Calculated properties

1. wurtzite GaN [P63mc], Li on Ga's site next to interstitial Be, charge +1, spin 1/2, about Cs symmetry, nucleus: Ga with 4 N at 1.94 to 1.95 Å, 4.73 Å from the atom with the most spin, mean of 2 alike: r2SCAN on HSE06 geometries (remark: the isotropic part lacks core polarization; in a test radical the isotropic part was over 25% off the all-electron value) gallium-69 contact hyperfine constant -12.2 MHz, b(⁶⁹Ga) (axial hf term, A∥ = a + 2b) 2.23 MHz
2. monoclinic gallium oxide, lithium-on-gallium substitution (LiGa), charge -1, spin 1/2, on the Ga site with 4 O at a mean 1.84 Å, about Cs symmetry, nucleus: Ga with 4 O at 1.83 to 1.86 Å, 4.27 Å from the atom with the most spin: PBEsol on HSE06 geometries (remark: the isotropic part lacks core polarization) gallium-69 contact hyperfine constant -5.31 MHz, b(⁶⁹Ga) (axial hf term, A∥ = a + 2b) 0.21 MHz
3. gallium arsenide (GaAs), iridium interstitial (Ir<sub>i</sub>), charge +2, spin 1/2, about Cs symmetry, nucleus: Ga with 4 As at 2.46 to 2.47 Å, 4.14 Å from the atom with the most spin: DD-PBE0 on HSE06 geometries (remark: rough, as it's sensitive to the k-mesh; the isotropic part lacks core polarization) gallium-69 contact hyperfine constant 94.4 MHz, b(⁶⁹Ga) (axial hf term, A∥ = a + 2b) 5.91 MHz